With ωB97M-V/SMD//B3LYP-D4, we obtain for Ge-Ge bond cleavage in Ge(GeH₃)(OH)₂-GeH₃ (a cluster model of germanium) by HF₂⁻ in aqueous solution (6 additional explicit water molecules, 1 M etchant, associative mechanism) (remark: this method missed its lab check) a product complex (PC) electronic energy relative to infinitely separated reactants of -43.8 kJ mol⁻¹.
Calculations on the reaction of the HF₂⁻ anion with Si(OH)₂F–OSiH₃ (model compound for SiO₂) that cleaves the Si–O linkage in water (6 additional explicit water molecules, 1 M etchant, associative mechanism) with ωB97M-V/SMD//B3LYP-D4 (remark: this method missed its lab check) yield a product complex (PC) electronic energy relative to infinitely separated reactants of -46.8 kJ mol⁻¹.
With ωB97M-V/SMD//B3LYP-D4, we obtain for the aqueous cleavage of the Si-N bond of Si(NH2)3-NH2 (a cluster model of silicon nitride) by F⁻ (1 further explicit water, etchant at 1 mol/L, associative path) (remark: this method missed its lab check; with so few waters the separated reactants lie too high, so the etchant seems too reactive) a product complex (PC) electronic energy relative to infinitely separated reactants of -67.6 kJ mol⁻¹.
With ωB97M-V/SMD//B3LYP-D4, we obtain for the aqueous cleavage of the Ga-O bond of Ga(OH)2(H2O)-OZn(OH)(H2O)2 (a cluster model of an oxide of In, Ga, Zn or Sn, such as IGZO or ITO) by HF with H3O⁺ (explicit solvation by 3 extra waters, 1 molar etchant in preassociated form, bond from metal to entering group formed first) (remark: this method missed its lab check; a structure keeps a stray imaginary mode; includes the metal's uptake of water; the metal may hold too few waters; forms with a further bridge, which can be much lower, were left out) a product complex (PC) electronic energy relative to infinitely separated reactants of -176.6 kJ mol⁻¹.
Calculations on the etch reaction of SiH(SiH₃)(OH)-SiH₃ with NH₄⁺/F⁻ (silicon cluster model, Si-Si bond breaking, aqueous) (explicit solvation by 3 extra waters, 1 molar etchant in preassociated form, associative channel) with ωB97M-V/SMD//B3LYP-D4 (remark: this method missed its lab check) yield a product complex (PC) electronic energy relative to infinitely separated reactants of -119.9 kJ mol⁻¹.
With ωB97M-V/SMD//B3LYP-D4, we obtain for the aqueous cleavage of the Si-O bond of Si(OH)F2-OH by F⁻ (3 further explicit waters, etchant at 1 mol/L, associative path) (remark: this method missed its lab check) a product complex (PC) electronic energy relative to infinitely separated reactants of -53.3 kJ mol⁻¹.
Calculations on the aqueous cleavage of the Si-Si bond of Si(OH)3-SiH2CH3 (a cluster model of carbon-doped silicon) by F⁻ (3 additional explicit water molecules, 1 M etchant, associative mechanism) with ωB97M-V/SMD//B3LYP-D4 (remark: this method missed its lab check) yield a product complex (PC) electronic energy relative to infinitely separated reactants of -152.6 kJ mol⁻¹.
Calculations on the aqueous cleavage of the Si-H bond of SiH(SiH3)(OH)-H (a cluster model of silicon) by OH⁻ (3 further explicit waters, etchant at 1 mol/L, associative path) with ωB97M-V/SMD//B3LYP-D4 (remark: this method missed its lab check) yield a product complex (PC) electronic energy relative to infinitely separated reactants of -128.8 kJ mol⁻¹.